DFT results

Within HSE06, the (110) surface of triclinic BaAs₂Te₂Se₆ in P-1 (slab thickness = 8.6 Å) is found to have a theoretical VBM–CBM gap of 1.76 eV.
The (100) surface of monoclinic ZrHf₄C₂N₃ in C2/m (slab thickness = 14.0 Å) was studied in HSE06, where its theoretical VBM–CBM gap equals 0.00 eV.
The (110) surface of tetragonal AgPt₅ in P4/mmm (slab thickness = 9.8 Å) was studied in r2SCAN, where its theoretical VBM–CBM gap equals 0.00 eV.
rhombohedral W₂NbB₆ in R-3m was studied in PBEsol, where its theoretical VBM–CBM gap equals 0.00 eV.
Experiment gives Ta2O5 (phase not stated) a band gap of 4.0 eV (approximate). Within HSEsol, B-Ta₂O₅ in C2/c is found to have a theoretical VBM–CBM gap of 4.54 eV.
hexagonal Ni₃MnMg₂ in P6₃/mmc was studied in HSE06, where its theoretical VBM–CBM gap equals 0.00 eV.
Within r2SCAN, the (110) surface of Y2Sb in Pnma (7.6 Å film) is found to have a theoretical VBM–CBM gap of 0.00 eV.
Within HSE06, the (100) surface of tetragonal Ag₂Pd₅Sc in I4/mmm (slab thickness = 8.0 Å) is found to have a theoretical VBM–CBM gap of 0.00 eV.
Within HSEsol+SOC, the (110) surface of cubic IrMoZrHf in F-43m (slab thickness = 4.6 Å) is found to have a theoretical VBM–CBM gap of 0.00 eV.
tetragonal Ni₂DyP₂ in I4/mmm was studied in PBEsol, where its theoretical VBM–CBM gap equals 0.00 eV.
Within GW (G0W0 from r²SCAN), monoclinic SnTi₃O₈ in P2 is found to have a theoretical VBM–CBM gap of 4.04 eV.
Within HSE06, the (10-10) surface of YRh2Sn in P63/mmc (11.5 Å film) is found to have a theoretical VBM–CBM gap of 0.00 eV.
Within PBEsol, the (11-20) surface of hexagonal Ta₂BP in P6₃/mmc (slab thickness = 5.0 Å) is found to have a theoretical VBM–CBM gap of 0.00 eV.
rhombohedral MnPbAg₂Cl₆ in R-3 was studied in PBEsol, where its theoretical VBM–CBM gap equals 1.79 eV.
The (001) surface of cubic ZrCdF₆ in Fm-3m (slab thickness = 16.9 Å) was studied in HSEsol, where its theoretical VBM–CBM gap equals 7.70 eV.
Within HSE06, a (11-20) slab of NiCaSi₂ (thickness t ≈ 8 Å (ordered-cell indices)) is found to have a theoretical VBM–CBM gap of 0.00 eV.